compound	case	theory	remark	result
the gas-phase ligand exchange TaF5 + BCl3 → TaClF4 + BCl2F	-	transition-state theory with Eckart tunneling on PW6B95-D3(BJ)//ωB97X-D3(BJ)	not checked against measurements; overstated, as the saddle lies below the reactants	log10 of the high-pressure-limit rate constant (cm³ molecule⁻¹ s⁻¹) at 100 °C -11.4; log10 of the high-pressure-limit rate constant (cm³ molecule⁻¹ s⁻¹) at 200 °C -12.1; log10 of the high-pressure-limit rate constant (cm³ molecule⁻¹ s⁻¹) at 300 °C -12.5; log10 of the high-pressure-limit rate constant (cm³ molecule⁻¹ s⁻¹) at 400 °C -12.8
reaction of GeH4 with HCOOH to form GeH3OCHO and H2 in the gas phase	-	transition-state theory with Eckart tunneling on PBE0-D3(BJ)//ωB97X-D3(BJ)	the same calculation in ωB97M-V missed its lab check on rates	log10 of the high-pressure-limit rate constant (cm³ molecule⁻¹ s⁻¹) at 100 °C -33.0; log10 of the high-pressure-limit rate constant (cm³ molecule⁻¹ s⁻¹) at 200 °C -28.7; log10 of the high-pressure-limit rate constant (cm³ molecule⁻¹ s⁻¹) at 300 °C -25.9; log10 of the high-pressure-limit rate constant (cm³ molecule⁻¹ s⁻¹) at 400 °C -23.9
gas-phase oxidative addition Ir(MeCp) + H2O → IrH(MeCp)(OH)	-	transition-state theory with Eckart tunneling on r²SCAN-D4//ωB97X-D3(BJ)	the same calculation in ωB97M-V missed its lab check on rates; needs a change of spin, so may be far slower; overstated, as the saddle lies below the reactants; may be far slower at low pressure; strong spin-orbit coupling is left out	log10 of the high-pressure-limit rate constant (cm³ molecule⁻¹ s⁻¹) for the singlet pathway at 100 °C -9.3; log10 of the high-pressure-limit rate constant (cm³ molecule⁻¹ s⁻¹) for the singlet pathway at 200 °C -9.2; log10 of the high-pressure-limit rate constant (cm³ molecule⁻¹ s⁻¹) for the singlet pathway at 300 °C -9.2; log10 of the high-pressure-limit rate constant (cm³ molecule⁻¹ s⁻¹) for the singlet pathway at 400 °C -9.3
gas-phase reaction HfCpCl3 + B(OH)(OSiH3)2 → Hf(OB(OSiH3)2)CpCl2 + HCl	second reactant: a molecular model of boron's hydroxyl; surface modeled: silica	transition-state theory with Eckart tunneling on ωB97M-V//ωB97X-D3(BJ)	not checked against measurements	log10 of the high-pressure-limit rate constant (cm³ molecule⁻¹ s⁻¹) at 100 °C -19.5; log10 of the high-pressure-limit rate constant (cm³ molecule⁻¹ s⁻¹) at 200 °C -18.8; log10 of the high-pressure-limit rate constant (cm³ molecule⁻¹ s⁻¹) at 300 °C -18.4; log10 of the high-pressure-limit rate constant (cm³ molecule⁻¹ s⁻¹) at 400 °C -18.1
gas-phase oxidative addition Ru(C2H5)Cp(CO) + CH3CH2I → Ru(C2H5)2CpI(CO)	-	transition-state theory with Eckart tunneling on r²SCAN-D4//ωB97X-D3(BJ)	the same calculation in ωB97M-V missed its lab check on rates; may be far slower at low pressure; backside and radical paths weren't searched	log10 of the high-pressure-limit rate constant (cm³ molecule⁻¹ s⁻¹) at 100 °C -27.3; log10 of the high-pressure-limit rate constant (cm³ molecule⁻¹ s⁻¹) at 200 °C -24.8; log10 of the high-pressure-limit rate constant (cm³ molecule⁻¹ s⁻¹) at 300 °C -23.1; log10 of the high-pressure-limit rate constant (cm³ molecule⁻¹ s⁻¹) at 400 °C -21.9
RuCl2(CO)2 + NH3 → RuH(NH2)Cl2(CO)2 (gas phase, oxidative addition)	-	transition-state theory with Eckart tunneling on PW6B95-D3(BJ)//ωB97X-D3(BJ)	the same calculation in ωB97M-V missed its lab check on rates; may be far slower at low pressure; the pair may be trapped as a complex	log10 of the high-pressure-limit rate constant (cm³ molecule⁻¹ s⁻¹) at 100 °C -26.4; log10 of the high-pressure-limit rate constant (cm³ molecule⁻¹ s⁻¹) at 200 °C -23.7; log10 of the high-pressure-limit rate constant (cm³ molecule⁻¹ s⁻¹) at 300 °C -21.9; log10 of the high-pressure-limit rate constant (cm³ molecule⁻¹ s⁻¹) at 400 °C -20.6
gas-phase reaction Ru(C2H5)Cp(CO)2 + Si(NH2)4 → Ru(NH2)Cp(CO)2 + Si(NH2)3(CH2CH3)	second reactant: a molecular model of an amino group; surface modeled: silicon nitride	transition-state theory with Eckart tunneling on PW6B95-D3(BJ)//ωB97X-D3(BJ)	not checked against measurements; another of the model's groups binds in the highest saddle, which may lie too low; part of the path wasn't followed, so the barrier may be higher	log10 of the high-pressure-limit rate constant (cm³ molecule⁻¹ s⁻¹) at 100 °C -46.8; log10 of the high-pressure-limit rate constant (cm³ molecule⁻¹ s⁻¹) at 200 °C -40.5; log10 of the high-pressure-limit rate constant (cm³ molecule⁻¹ s⁻¹) at 300 °C -36.5; log10 of the high-pressure-limit rate constant (cm³ molecule⁻¹ s⁻¹) at 400 °C -33.6
gas-phase reaction Si(CH3)3(N(CH3)2) + Si(OCH3)(OSiH3)3 → Si(CH3)3(OSi(OSiH3)3) + N(CH3)3	second reactant: a molecular model of a methoxy group; surface modeled: silica	transition-state theory with Eckart tunneling on PW6B95-D3(BJ)//ωB97X-D3(BJ)	not checked against measurements	log10 of the high-pressure-limit rate constant (cm³ molecule⁻¹ s⁻¹) at 100 °C -53.9; log10 of the high-pressure-limit rate constant (cm³ molecule⁻¹ s⁻¹) at 200 °C -46.3; log10 of the high-pressure-limit rate constant (cm³ molecule⁻¹ s⁻¹) at 300 °C -41.3; log10 of the high-pressure-limit rate constant (cm³ molecule⁻¹ s⁻¹) at 400 °C -37.7
gas-phase abstraction Ti(N(CH3)2)4 + H → Ti(CH3NCH2)(N(CH3)2)3 + H2	-	transition-state theory with Eckart tunneling on ωB97M-V//ωB97X-D3(BJ)	not checked against measurements	log10 of the high-pressure-limit rate constant (cm³ molecule⁻¹ s⁻¹) at 100 °C -12.0; log10 of the high-pressure-limit rate constant (cm³ molecule⁻¹ s⁻¹) at 200 °C -11.7; log10 of the high-pressure-limit rate constant (cm³ molecule⁻¹ s⁻¹) at 300 °C -11.4; log10 of the high-pressure-limit rate constant (cm³ molecule⁻¹ s⁻¹) at 400 °C -11.2
gas-phase oxygen transfer Rh(acac)(CO) + N2O → RhO(acac)(CO) + N2	acac: acetylacetonate	transition-state theory with Eckart tunneling on PBE0-D3(BJ)//ωB97X-D3(BJ)	the same calculation in ωB97M-V missed its lab check on rates; spin-contaminated; needs a change of spin, so may be far slower	log10 of the high-pressure-limit rate constant (cm³ molecule⁻¹ s⁻¹) for the singlet pathway at 100 °C -20.4; log10 of the high-pressure-limit rate constant (cm³ molecule⁻¹ s⁻¹) for the singlet pathway at 200 °C -19.0; log10 of the high-pressure-limit rate constant (cm³ molecule⁻¹ s⁻¹) for the singlet pathway at 300 °C -18.0; log10 of the high-pressure-limit rate constant (cm³ molecule⁻¹ s⁻¹) for the singlet pathway at 400 °C -17.3
reaction of ZrCl4 with Si2H6 to form Zr(SiH3)Cl3 and SiH3Cl in the gas phase	-	transition-state theory with Eckart tunneling on r²SCAN-D4//ωB97X-D3(BJ)	not checked against measurements	log10 of the high-pressure-limit rate constant (cm³ molecule⁻¹ s⁻¹) at 100 °C -35.3; log10 of the high-pressure-limit rate constant (cm³ molecule⁻¹ s⁻¹) at 200 °C -30.9; log10 of the high-pressure-limit rate constant (cm³ molecule⁻¹ s⁻¹) at 300 °C -27.9; log10 of the high-pressure-limit rate constant (cm³ molecule⁻¹ s⁻¹) at 400 °C -25.8
the gas-phase abstraction Co(tmeda)Cl2 + H → Co(CH3N(CH2)CH2CH2N(CH3)CH3)Cl2 + H2	tmeda: tetramethylethylenediamine	transition-state theory with Eckart tunneling on PBE0-D3(BJ)//ωB97X-D3(BJ)	not checked against measurements; spin-contaminated	log10 of the high-pressure-limit rate constant (cm³ molecule⁻¹ s⁻¹) at 100 °C -17.8; log10 of the high-pressure-limit rate constant (cm³ molecule⁻¹ s⁻¹) at 200 °C -16.7; log10 of the high-pressure-limit rate constant (cm³ molecule⁻¹ s⁻¹) at 300 °C -15.9; log10 of the high-pressure-limit rate constant (cm³ molecule⁻¹ s⁻¹) at 400 °C -15.3
reaction of WOF4 with N2H4 to form WO(NH2NH)F3 and HF in the gas phase	-	transition-state theory with Eckart tunneling on ωB97M-V//ωB97X-D3(BJ)	this method missed its lab check on rates	log10 of the high-pressure-limit rate constant (cm³ molecule⁻¹ s⁻¹) at 100 °C -16.2; log10 of the high-pressure-limit rate constant (cm³ molecule⁻¹ s⁻¹) at 200 °C -15.9; log10 of the high-pressure-limit rate constant (cm³ molecule⁻¹ s⁻¹) at 300 °C -15.6; log10 of the high-pressure-limit rate constant (cm³ molecule⁻¹ s⁻¹) at 400 °C -15.4
reaction of Hf(CH3O)4 with SiH4 to form Hf(CH3O)3(SiH3) and CH3OH in the gas phase	-	transition-state theory with Eckart tunneling on ωB97M-V//ωB97X-D3(BJ)	not checked against measurements	log10 of the high-pressure-limit rate constant (cm³ molecule⁻¹ s⁻¹) at 100 °C -33.7; log10 of the high-pressure-limit rate constant (cm³ molecule⁻¹ s⁻¹) at 200 °C -29.1; log10 of the high-pressure-limit rate constant (cm³ molecule⁻¹ s⁻¹) at 300 °C -26.0; log10 of the high-pressure-limit rate constant (cm³ molecule⁻¹ s⁻¹) at 400 °C -23.7
gas-phase reaction MoH2Cp2 + B(OH)(OSiH3)2 → MoH(OB(OSiH3)2)Cp2 + H2	second reactant: a molecular model of boron's hydroxyl; surface modeled: silica	transition-state theory with Eckart tunneling on PW6B95-D3(BJ)//ωB97X-D3(BJ)	not checked against measurements	log10 of the high-pressure-limit rate constant (cm³ molecule⁻¹ s⁻¹) at 100 °C -38.1; log10 of the high-pressure-limit rate constant (cm³ molecule⁻¹ s⁻¹) at 200 °C -33.2; log10 of the high-pressure-limit rate constant (cm³ molecule⁻¹ s⁻¹) at 300 °C -30.0; log10 of the high-pressure-limit rate constant (cm³ molecule⁻¹ s⁻¹) at 400 °C -27.8
the gas-phase silylation In(CH3)3 + SiH2Cl2 → In(SiHCl2)(CH3)2 + CH4	-	transition-state theory with Eckart tunneling on r²SCAN-D4//ωB97X-D3(BJ)	not checked against measurements	log10 of the high-pressure-limit rate constant (cm³ molecule⁻¹ s⁻¹) at 100 °C -30.6; log10 of the high-pressure-limit rate constant (cm³ molecule⁻¹ s⁻¹) at 200 °C -27.4; log10 of the high-pressure-limit rate constant (cm³ molecule⁻¹ s⁻¹) at 300 °C -25.2; log10 of the high-pressure-limit rate constant (cm³ molecule⁻¹ s⁻¹) at 400 °C -23.7
reaction of MoF6 with CH3OH to form Mo(CH3O)F5 and HF in the gas phase	-	transition-state theory with Eckart tunneling on CCSD(T)//ωB97X-D3(BJ)	the same calculation in ωB97M-V missed its lab check on rates; its basis overbinds saddles with such heavy atoms, so the barrier is probably too low	log10 of the high-pressure-limit rate constant (cm³ molecule⁻¹ s⁻¹) at 100 °C -19.9; log10 of the high-pressure-limit rate constant (cm³ molecule⁻¹ s⁻¹) at 200 °C -18.7; log10 of the high-pressure-limit rate constant (cm³ molecule⁻¹ s⁻¹) at 300 °C -17.9; log10 of the high-pressure-limit rate constant (cm³ molecule⁻¹ s⁻¹) at 400 °C -17.3
gas-phase reaction Si(CH3)3(N(CH3)2) + cyclo[NHSiH2NHSiH2] → Si(CH3)3(cyclo[NSiH2NHSiH2]) + HN(CH3)2	second reactant: a molecular model of a silazane ring of two Si; surface modeled: silicon nitride	transition-state theory with Eckart tunneling on PW6B95-D3(BJ)//ωB97X-D3(BJ)	not checked against measurements; a structure keeps a stray imaginary mode	log10 of the high-pressure-limit rate constant (cm³ molecule⁻¹ s⁻¹) at 100 °C -31.5; log10 of the high-pressure-limit rate constant (cm³ molecule⁻¹ s⁻¹) at 200 °C -28.2; log10 of the high-pressure-limit rate constant (cm³ molecule⁻¹ s⁻¹) at 300 °C -26.1; log10 of the high-pressure-limit rate constant (cm³ molecule⁻¹ s⁻¹) at 400 °C -24.6
the gas-phase reaction Si(CH3)2(N(CH3)2)2 + C6H5OH → Si(CH3)2(OC6H5)(N(CH3)2) + HN(CH3)2	second reactant: a molecular model of a phenolic hydroxyl; surface modeled: an oxidised carbon mask, or a resist	transition-state theory with Eckart tunneling on PW6B95-D3(BJ)//ωB97X-D3(BJ)	not checked against measurements; part of the path wasn't followed, so the barrier may be higher	log10 of the high-pressure-limit rate constant (cm³ molecule⁻¹ s⁻¹) at 100 °C -23.6; log10 of the high-pressure-limit rate constant (cm³ molecule⁻¹ s⁻¹) at 200 °C -22.2; log10 of the high-pressure-limit rate constant (cm³ molecule⁻¹ s⁻¹) at 300 °C -21.2; log10 of the high-pressure-limit rate constant (cm³ molecule⁻¹ s⁻¹) at 400 °C -20.5
gas-phase reaction Si(CH3)3(OCH3) + Si(NH2)(OSiH3)3 → Si(CH3)3(NH2) + Si(OCH3)(OSiH3)3	second reactant: a molecular model of an amino group on oxide; surface modeled: silicon oxynitride	transition-state theory with Eckart tunneling on PBE0-D3(BJ)//ωB97X-D3(BJ)	not checked against measurements	log10 of the high-pressure-limit rate constant (cm³ molecule⁻¹ s⁻¹) at 100 °C -30.2; log10 of the high-pressure-limit rate constant (cm³ molecule⁻¹ s⁻¹) at 200 °C -27.8; log10 of the high-pressure-limit rate constant (cm³ molecule⁻¹ s⁻¹) at 300 °C -26.2; log10 of the high-pressure-limit rate constant (cm³ molecule⁻¹ s⁻¹) at 400 °C -25.0
the gas-phase reaction HF + cyclo[OSiH2OSiH2OSiH2] → HOSiH2OSiH2OSiH2F	second reactant: a molecular model of a siloxane ring of three Si; surface modeled: silica	transition-state theory with Eckart tunneling on CCSD(T)//ωB97X-D3(BJ)	not checked against measurements	log10 of the high-pressure-limit rate constant (cm³ molecule⁻¹ s⁻¹) at 100 °C -23.3; log10 of the high-pressure-limit rate constant (cm³ molecule⁻¹ s⁻¹) at 200 °C -21.0; log10 of the high-pressure-limit rate constant (cm³ molecule⁻¹ s⁻¹) at 300 °C -19.5; log10 of the high-pressure-limit rate constant (cm³ molecule⁻¹ s⁻¹) at 400 °C -18.4
gas-phase protolysis Pt(acac)2 + HCOOH → Pt(HCOO)(acac) + Hacac	Hacac: acetylacetone (enol), acac: acetylacetonate	transition-state theory with Eckart tunneling on r²SCAN-D4//ωB97X-D3(BJ)	the same calculation in ωB97M-V missed its lab check on rates; part of the path wasn't followed, so the barrier may be higher	log10 of the high-pressure-limit rate constant (cm³ molecule⁻¹ s⁻¹) at 100 °C -21.1; log10 of the high-pressure-limit rate constant (cm³ molecule⁻¹ s⁻¹) at 200 °C -19.7; log10 of the high-pressure-limit rate constant (cm³ molecule⁻¹ s⁻¹) at 300 °C -18.7; log10 of the high-pressure-limit rate constant (cm³ molecule⁻¹ s⁻¹) at 400 °C -18.0
gas-phase reaction Hf(CH3)2Cp2 + Si(OH)2(OSiH3)2 → Hf(OSi(OH)(OSiH3)2)(CH3)2Cp + CpH	second reactant: a molecular model of a geminal silanol; surface modeled: silica	transition-state theory with Eckart tunneling on PW6B95-D3(BJ)//ωB97X-D3(BJ)	not checked against measurements; part of the path wasn't followed, so the barrier may be higher	log10 of the high-pressure-limit rate constant (cm³ molecule⁻¹ s⁻¹) at 100 °C -25.5; log10 of the high-pressure-limit rate constant (cm³ molecule⁻¹ s⁻¹) at 200 °C -23.9; log10 of the high-pressure-limit rate constant (cm³ molecule⁻¹ s⁻¹) at 300 °C -22.8; log10 of the high-pressure-limit rate constant (cm³ molecule⁻¹ s⁻¹) at 400 °C -22.0
gas-phase protolysis TiCpCl3 + HCOOH → Ti(HCOO)CpCl2 + HCl	-	transition-state theory with Eckart tunneling on r²SCAN-D4//ωB97X-D3(BJ)	the same calculation in ωB97M-V missed its lab check on rates	log10 of the high-pressure-limit rate constant (cm³ molecule⁻¹ s⁻¹) at 100 °C -18.8; log10 of the high-pressure-limit rate constant (cm³ molecule⁻¹ s⁻¹) at 200 °C -18.2; log10 of the high-pressure-limit rate constant (cm³ molecule⁻¹ s⁻¹) at 300 °C -17.7; log10 of the high-pressure-limit rate constant (cm³ molecule⁻¹ s⁻¹) at 400 °C -17.4
gas-phase ligand exchange Ru(Me-amd)2(CO)2 + BH3 → RuH(Me-amd)(CO)2 + BH2N(C(CH3)(NCH3))(CH3)	Me-amd: N,N'-dimethylacetamidinate	transition-state theory with Eckart tunneling on PBE0-D3(BJ)//ωB97X-D3(BJ)	not checked against measurements; in ωB97M-V at 300 °C it's limited by collisions, so only an upper bound; overstated, as the saddle lies below the reactants; the pair may be trapped as a complex	log10 of the high-pressure-limit rate constant (cm³ molecule⁻¹ s⁻¹) at 100 °C -9.2; log10 of the high-pressure-limit rate constant (cm³ molecule⁻¹ s⁻¹) at 200 °C -9.2; log10 of the high-pressure-limit rate constant (cm³ molecule⁻¹ s⁻¹) at 300 °C -9.3; log10 of the high-pressure-limit rate constant (cm³ molecule⁻¹ s⁻¹) at 400 °C -9.7
homogeneous gas reaction Al(CH3)2Cl + CH3 → Al(CH2)(CH3)Cl + CH4 (abstraction route)	-	transition-state theory with Eckart tunneling on ωB97M-V//ωB97X-D3(BJ)	-	log10 of the high-pressure-limit rate constant (cm³ molecule⁻¹ s⁻¹) at 100 °C -18.8; log10 of the high-pressure-limit rate constant (cm³ molecule⁻¹ s⁻¹) at 200 °C -17.7; log10 of the high-pressure-limit rate constant (cm³ molecule⁻¹ s⁻¹) at 300 °C -16.9; log10 of the high-pressure-limit rate constant (cm³ molecule⁻¹ s⁻¹) at 400 °C -16.3
the gas-phase reaction HfCpCl3 + SiF(OSiH3)3 → HfCpCl2F + SiCl(OSiH3)3	second reactant: a molecular model of a fluoride; surface modeled: silica	transition-state theory with Eckart tunneling on r²SCAN-D4//ωB97X-D3(BJ)	not checked against measurements; another of the model's groups binds in the highest saddle, which may lie too low	log10 of the high-pressure-limit rate constant (cm³ molecule⁻¹ s⁻¹) at 100 °C -27.4; log10 of the high-pressure-limit rate constant (cm³ molecule⁻¹ s⁻¹) at 200 °C -25.4; log10 of the high-pressure-limit rate constant (cm³ molecule⁻¹ s⁻¹) at 300 °C -24.1; log10 of the high-pressure-limit rate constant (cm³ molecule⁻¹ s⁻¹) at 400 °C -23.1
the gas-phase protolysis Mo(CH2CHCH2)Cp(CO)2 + CH3OH → Mo(CH2CHCH2)(CH3O)(CO)2 + CpH	-	transition-state theory with Eckart tunneling on PW6B95-D3(BJ)//ωB97X-D3(BJ)	the same calculation in ωB97M-V missed its lab check on rates; part of the path wasn't followed, so the barrier may be higher	log10 of the high-pressure-limit rate constant (cm³ molecule⁻¹ s⁻¹) at 100 °C -36.1; log10 of the high-pressure-limit rate constant (cm³ molecule⁻¹ s⁻¹) at 200 °C -31.5; log10 of the high-pressure-limit rate constant (cm³ molecule⁻¹ s⁻¹) at 300 °C -28.5; log10 of the high-pressure-limit rate constant (cm³ molecule⁻¹ s⁻¹) at 400 °C -26.3
gas-phase reaction Ru(C2H5)Cp(CO)2 + B(OH)(OSiH3)2 → Ru(OB(OSiH3)2)Cp(CO)2 + C2H6	second reactant: a molecular model of boron's hydroxyl; surface modeled: silica	transition-state theory with Eckart tunneling on ωB97M-V//ωB97X-D3(BJ)	not checked against measurements	log10 of the high-pressure-limit rate constant (cm³ molecule⁻¹ s⁻¹) at 100 °C -35.3; log10 of the high-pressure-limit rate constant (cm³ molecule⁻¹ s⁻¹) at 200 °C -31.3; log10 of the high-pressure-limit rate constant (cm³ molecule⁻¹ s⁻¹) at 300 °C -28.6; log10 of the high-pressure-limit rate constant (cm³ molecule⁻¹ s⁻¹) at 400 °C -26.8
vapor-phase abstraction reaction of WCl6 with hydrogen atoms producing WCl5 and HCl	-	transition-state theory with Eckart tunneling on r²SCAN-D4//ωB97X-D3(BJ)	not checked against measurements; a lower saddle may exist; strong spin-orbit coupling is left out	log10 of the high-pressure-limit rate constant (cm³ molecule⁻¹ s⁻¹) at 100 °C -8.7; log10 of the high-pressure-limit rate constant (cm³ molecule⁻¹ s⁻¹) at 200 °C -8.8; log10 of the high-pressure-limit rate constant (cm³ molecule⁻¹ s⁻¹) at 300 °C -8.8; log10 of the high-pressure-limit rate constant (cm³ molecule⁻¹ s⁻¹) at 400 °C -8.8
vapor-phase ligand metathesis of RhCl(PF3)2 with Al(CH3)3 giving Rh(CH3)(PF3)2 and Al(CH3)2Cl	-	transition-state theory with Eckart tunneling on PW6B95-D3(BJ)//ωB97X-D3(BJ)	not checked against measurements; in ωB97M-V at 300 °C it's limited by collisions, so only an upper bound; overstated, as the saddle lies below the reactants; the pair may be trapped as a complex	log10 of the high-pressure-limit rate constant (cm³ molecule⁻¹ s⁻¹) at 100 °C -9.5; log10 of the high-pressure-limit rate constant (cm³ molecule⁻¹ s⁻¹) at 200 °C -9.5; log10 of the high-pressure-limit rate constant (cm³ molecule⁻¹ s⁻¹) at 300 °C -9.4; log10 of the high-pressure-limit rate constant (cm³ molecule⁻¹ s⁻¹) at 400 °C -9.4
the gas-phase silylation Ta((CH3)3CN)(N(CH3)2)3 + SiH4 → Ta((CH3)3CN)(N(CH3)2)2(SiH3) + HN(CH3)2	-	transition-state theory with Eckart tunneling on PBE0-D3(BJ)//ωB97X-D3(BJ)	not checked against measurements	log10 of the high-pressure-limit rate constant (cm³ molecule⁻¹ s⁻¹) at 100 °C -27.0; log10 of the high-pressure-limit rate constant (cm³ molecule⁻¹ s⁻¹) at 200 °C -23.9; log10 of the high-pressure-limit rate constant (cm³ molecule⁻¹ s⁻¹) at 300 °C -21.9; log10 of the high-pressure-limit rate constant (cm³ molecule⁻¹ s⁻¹) at 400 °C -20.4